| formula | symmetry | case | method | result |
|---|---|---|---|---|
| Be2IBr3 | Cm | - | rev-vdW-DF2 | electron effective mass 0.49 m_e |
| rhombohedral B₄N₂AsP | R3m | (2,2) superlattice | PET-OMat-S (machine-learned potential) | formation energy from the elements -0.08 eV per atom |